Simulation summary

With PBEsol, we obtain for rhombohedral NiPt (space group R3̄m) a unit-cell parameter a of 2.677 Å, a unit-cell parameter c of 12.56 Å, a volumetric mass density of 16.21 g/cc and a mean nearest-neighbour distance of 2.603 Å.